First-principles data

- α-cristobalite SiO2(101) with 4.9 single silanols per nm², etch step (*O)3Si(OH) + H2O(g) + NH3(g) → (*O)2Si(OH)2 + *OH + NH3(g) (H2O breaking the Si-O back bond, with NH3 as the proton's relay), 1.63 nm² cell: HSE06-D3(BJ)//r2SCAN+rVV10 (remark: not checked against measurements; a better way to the gas may need less) desorption energy of the gaseous product 0.67 eV